Computed values

At the rev-vdW-DF2 level, tetragonal HfNb₅Ta₄(101) surface (space group P4/mmm) (9.7 Å film) shows an electronic DOS in a window of about ±0.2 eV centered on the Fermi energy of 1.209 states/eV per atom.